[PBEsol at r2SCAN's lattice] wurtzite GaN [P6_3mc], S_N-Zn_Ga pair, charge state 0, Cs symmetry: average distance between the defect S atom and 3 neighboring Ga atoms = 2.234 Å